Calculated properties

Calculations on an O atom (bonded to 1 In and 2 Ga; 2.62 Å from the defect) at an O vacancy with one H 2.9 Å away (charge -1; as H on metal; the missing O was bonded to 3 In; the metals nearest to the vacant site are In at 1.9 Å, In at 1.9 Å, In at 2.0 Å, Zn at 2.9 Å and Ga at 3.5 Å) in a-InGaZnO₄ (cooling rate 3 K/ps) with r2SCAN (remark: not checked against measurements; a learned potential made the glass; metals trap two of the electrons, and in HSE06 such forms are almost never as stable as charge +1; includes a lasting rearrangement of the glass; without the cell's charged background, about 0.2 eV higher per unit of positive charge; with the core hole its sign may differ) yield an initial-state O 1s core-level shift (CLS) from the mean O binding energy in the defect-free film of 0.23 eV and a change in the atom's initial-state O 1s binding energy on introducing the defect of -0.36 eV.

Calculations on an O atom (bonded to 3 In and 1 Ga; 2.96 Å from the defect) at an O vacancy (charge 0; the missing O was bonded to 2 In and 2 Ga; nearest metals Ga at 1.6 Å, In at 1.8 Å, In at 2.5 Å, Ga at 2.8 Å and Zn at 2.9 Å) in amorphous In-Ga-Zn oxide (In:Ga:Zn = 2:3:1) with r2SCAN (remark: not checked against measurements; a learned potential made the glass; with the core hole its sign may differ) yield an initial-state O 1s core-level shift (CLS) from the mean O binding energy in the defect-free film of 0.39 eV and a change in the atom's initial-state O 1s binding energy on introducing the defect of 0.11 eV.

Calculations on an O atom (bonded to 2 Ga and 1 Zn; 3.34 Å from the defect) at an O vacancy with one H 2.5 Å away (charge -1; as H on metal; the missing O was bonded to 2 Ga and 2 Zn; the metals nearest to the vacant site are Zn at 1.6 Å, Ga at 2.1 Å, Ga at 2.2 Å, Zn at 2.4 Å and Ga at 3.6 Å) in amorphous gallium zinc oxide with an atomic Ga:Zn ratio of 2:1 with r2SCAN (remark: not checked against measurements; a learned potential made the glass; metals trap two of the electrons; without the cell's charged background, about 0.2 eV higher per unit of positive charge; with the core hole its sign may differ) yield an initial-state O 1s core-level shift (CLS) from the mean O binding energy in the defect-free film of 0.10 eV and a change in the atom's initial-state O 1s binding energy on introducing the defect of 0.13 eV.